DFT results

We ran r2SCAN+U+rVV10 on CoO2 (cobalt dioxide) (C2/m) and found that its total magnetic moment per atom is 0.00 Bohr magnetons per atom.
When CaZrGeO5 (P-1) is calculated with DFT-r2SCAN, the total magnetic moment per atom is 0.00 Bohr magnetons per atom.
We ran r2SCAN+rVV10 on BaCaP4O12 (P2_1/c) and found that its total magnetic moment per atom is 0.00 Bohr magnetons per atom.
When Ca3Al2P4 (C2/c) is calculated with DFT-r2SCAN, the total magnetic moment per atom is 0.00 Bohr magnetons per atom.
We ran DFT-r2SCAN on Y3Ir4Ge13 (Pm-3n) and found that its total magnetic moment per atom is 0.00 Bohr magnetons per atom.
When YTiSi (F-43m) is calculated with DFT-r2SCAN, the total magnetic moment per atom is 0.00 Bohr magnetons per atom.
We ran r2SCAN+rVV10 on Sc2PtSn (P2_1/m) and found that its total magnetic moment per atom is 0.00 Bohr magnetons per atom.
When Bi5In2O12 (C2/m) is calculated with r2SCAN+rVV10, the total magnetic moment per atom is 0.00 Bohr magnetons per atom.
We ran DFT-r2SCAN on Ni8GeSi7 (P-1) and found that its total magnetic moment per atom is 0.00 Bohr magnetons per atom.
When RbSe4 (Pbcm) is calculated with r2SCAN+rVV10, the total magnetic moment per atom is 0.00 Bohr magnetons per atom.
We ran DFT-r2SCAN on Ho2Au3 (I4/mmm) (remark: 4f moments left out) and found that its total magnetic moment per atom is 0.00 Bohr magnetons per atom.
We ran DFT-r2SCAN on Zr5Ga2C3 (R-3m) and found that its total magnetic moment per atom is 0.00 Bohr magnetons per atom.
When Th3P4-type Nd3S4 is calculated with DFT-r2SCAN (remark: 4f moments left out), the total magnetic moment per atom is 0.00 Bohr magnetons per atom.
When Mn3Co2RuAs3 (Amm2) is calculated with DFT-r2SCAN, the total magnetic moment per atom is 1.40 Bohr magnetons per atom.
We ran DFT-HSE06 on CdCr2SeS3 (Imm2) and found that its total magnetic moment per atom is 0.86 Bohr magnetons per atom.
When SbS2 (P2_1) is calculated with r2SCAN+rVV10, the total magnetic moment per atom is 0.00 Bohr magnetons per atom.